First-principles data

Within PBEsol+DMFT, titanium phosphide (TiP) (space group Fm-3m, #225) is found to have a largest lasting moment of a d shell in the paramagnet of 0.141 μB, a largest instantaneous moment of a d shell of 1.607 μB and a mass enhancement of the quasiparticles of 1.179.

FeNi7 (space group Fm-3m, #225) was studied in PBEsol+DMFT, where its largest lasting moment of a d shell in the paramagnet equals 2.650 μB and its largest instantaneous moment of a d shell equals 2.849 μB.

La4O8Pd3 (space group I4/mmm, #139) (+1.6% equibiaxial strain in (001)) was studied in PBEsol+DMFT, where its largest lasting moment of a d shell in the paramagnet equals 0.245 μB, its largest instantaneous moment of a d shell equals 0.944 μB and its mass enhancement of the quasiparticles equals 1.880.

Within PBEsol+DMFT, Zr2NiGe (space group P21/m) is found to have a largest lasting moment of a d shell in the paramagnet of 0.073 μB, a largest instantaneous moment of a d shell of 1.062 μB and a mass enhancement of the quasiparticles of 1.069.

CoCu4Ta (space group F-43m, #216) (same cell size and shape as TaIrCu4) was studied in PBEsol+DMFT, where its largest lasting moment of a d shell in the paramagnet equals 0.335 μB, its largest instantaneous moment of a d shell equals 1.505 μB and its mass enhancement of the quasiparticles equals 1.300.

Within PBEsol+DMFT, B2FeNi3 (space group Fmm2, #42) (remark: not the ground state) is found to have a largest lasting moment of a d shell in the paramagnet of 1.129 μB, a largest instantaneous moment of a d shell of 2.035 μB and a mass enhancement of the quasiparticles of 2.103.

LiRhSe2 (space group P-3m1, #164) was studied in PBEsol+DMFT, where its largest lasting moment of a d shell in the paramagnet equals 0.041 μB and its largest instantaneous moment of a d shell equals 1.168 μB.

CoZn2 (space group P-3m1, #164) was studied in PBEsol+DMFT, where its largest lasting moment of a d shell in the paramagnet equals 0.725 μB, its largest instantaneous moment of a d shell equals 1.503 μB and its mass enhancement of the quasiparticles equals 2.186.

MoRe2S4Se2 (space group P-6m2, #187) was studied in PBEsol+DMFT, where its largest lasting moment of a d shell in the paramagnet equals 0.057 μB, its largest instantaneous moment of a d shell equals 1.768 μB and its mass enhancement of the quasiparticles equals 1.004.

Al3Ga2RuSc3 (space group P-62m, #189) was studied in PBEsol+DMFT, where its largest lasting moment of a d shell in the paramagnet equals 0.050 μB, its largest instantaneous moment of a d shell equals 1.421 μB and its mass enhancement of the quasiparticles equals 1.029.

Within PBEsol+DMFT, Nb5Re (space group P4/mmm) is found to have a largest lasting moment of a d shell in the paramagnet of 0.111 μB, a largest instantaneous moment of a d shell of 1.740 μB and a mass enhancement of the quasiparticles of 1.095.

Within PBEsol+DMFT, AlB2-type chromium diboride (+1.5% [1-100]/[11-20] shear strain) is found to have a largest lasting moment of a d shell in the paramagnet of 1.031 μB, a largest instantaneous moment of a d shell of 2.140 μB and a mass enhancement of the quasiparticles of 2.551.